## calcium and silicon co-doped Al$_{0.67}$Sc$_{0.33}$N, rocksalt phase, at 2.08% and 2.08% of the cation sites, respectively, fully relaxed, single Al$_{30}$Sc$_{16}$SiCaN$_{48}$ SQS
r2SCAN+rVV10 results
volume per cation site: 18.90 Å3

## gaseous La(allyl)3, name: tris(allyl)lanthanum
ωB97M-V//ωB97X-D3(BJ) results
C 2p weight in the hole orbital created by vertical ionization: 85 %
La 5d weight in the hole orbital created by vertical ionization: 10 %
RMS radius of the orbital vacated by vertical ionization: 2.1 Å

## clean Mo(110) surface after addition of 10.7 H/nm², recoil ejection of Mo from the surface, outward kick perpendicular to the surface on the Mo atom (10 Mo-Mo plus 3 Mo-H surface bonds, 1.06 Å below the top atom), 0.84 nm² supercell at 0 K, one trajectory after 8.651 eV recoil
r2SCAN molecular dynamics results
atomic-sphere magnetic moment of the Mo at t = 134.95 fs: 4.44 μ_B
atomic-sphere magnetic moment of the Mo at t = 176.72 fs: 4.51 μ_B
atomic-sphere magnetic moment of the Mo at t = 229.45 fs: 4.55 μ_B

## RuCl₂(CO)₃* → RuCl₂(CO)₂* + CO* on Ru(0001) precovered with 3.9 Cl atoms/nm², in-plane cell area 1.02 nm²
harmonic transition-state theory on r2SCAN+rVV10//rev-vdW-DF2 results
remark: the same calculation in rev-vdW-DF2 missed its lab check on clean surfaces' barriers; the saddle has no imaginary mode on a rigid slab; the layer rearranges into a higher form than its reference, and a lower one may exist; any barrier to entering the layer is left out; may be too fast, as any rise to the separated fragments isn't counted
log10(reaction probability per collision from the gas) at 300 °C, site blocking by the layer ignored: 0.0

## Nd-doped anatase TiO$_{2}$ with 2 Nd substituting for Ti and 1 oxygen vacancy per 16 formula units, most stable configuration found, cell and ions fully relaxed, P1 symmetry, ideal anatase axes (a ≤ b), single-domain response at fixed strain, T = 0 K
DFT-PBEsol results
remark: the same calculation in r2SCAN+rVV10 missed its lab check; the anatase cell is partly reconstructed; functionals give different space groups; the cell is polar, so this may be a frozen ferroelectric's response
average static permittivity ⟨ε$_{s}$⟩: 43.4
static dielectric constant along a: 62.2
static dielectric constant along b: 42.3

## one excess Ti atom in hydrogenated a-SiCN at 39 at.% H, average of the lowest-energy sites of the cells
PBEsol on r2SCAN geometries results
remark: not checked against measurements; the glass is a bond-switching model
(+2/+1) defect level above the top of the valence band: 0.39 eV

## AuAl$_{2}$ (space group Fm-3m), $\mathrm{Ni_{Au}}$ defect, rich limits from the elemental reference phases or the onset of spontaneous vacancy formation, neglecting secondary compound phases
PBEsol on r2SCAN geometries results
remark: not checked against measurements
Ni impurity formation energy in the Au-rich limit, referenced to bulk Ni: -0.04 eV
Ni impurity formation energy in the Al-rich limit, referenced to bulk Ni: -1.40 eV

## HfZrO$_{4}$ (space group Pc), $\mathrm{La_{Hf}}$ defect, M$_{tot}$ = 3 μ_B at q = +2, M$_{tot}$ = 2 μ_B at q = +1
HISS + one-dimensional multiphonon theory with HSE06 coupling results
remark: the same atoms are lower as another defect; the spin is unsure; the host also self-traps holes; such values missed their lab check badly, and real capture can be far faster
direct nonradiative multiphonon hole capture cross section at T = 300 K, initial charge state +1: 1.6e-16 cm²

## short-circuited Ru/wz-AlN/Ru heterostructure with all layers (0001)-oriented, 8 cation planes thick, hcp Ru strained to fit the film, abrupt single-domain model, with 1/3 N removed for each outermost cation at its top interface
PBEsol with a finer k-mesh on r2SCAN+rVV10 geometries results
remark: not checked against measurements
E$_{up}$ − E$_{down}$ per unit area: 0.33 J m-2

## the reaction AlH3(N(CH3)3)* → AlH2(N(CH3)3)* + H* on Al-terminated Al3Ti(110) precovered with 7.1 Br per nm², 1.4 nm² cell
harmonic transition-state theory on RPBE//rev-vdW-DF2 results
remark: the layer has a lower arrangement that the search missed; the surface itself rearranges; the layer rearranges into a higher form than its reference, and a lower one may exist; the search may have missed a lower arrangement of the layer; may include a further rebuilding of the surface; may be too fast, as any rise to the separated fragments isn't counted
log10(reaction probability per collision from the gas) at 300 °C, site blocking by the layer ignored: -12.4

## bare hexagonal La$_{2}$O$_{3}$(0001) after exchange of 3.3 O/nm², each for 2 F, 1.20 nm² supercell
rev-vdW-DF2//r2SCAN+rVV10 results
remark: a rebuilt layer, which a real surface needn't reach
modification-induced vacuum level shift, measured against the potential deep inside the slab: -0.36 eV

## pre-reaction complex of the gas-phase ligand exchange PtCl₂(CO)₂ + Al(C₂H₅)₃ → Pt(C₂H₅)Cl(CO)₂ + Al(C₂H₅)₂Cl, spin singlet
ωB97M-V//ωB97X-D3(BJ) results
remark: not checked against measurements
ΔH_298 with respect to the isolated reactants: -56.6 kJ/mol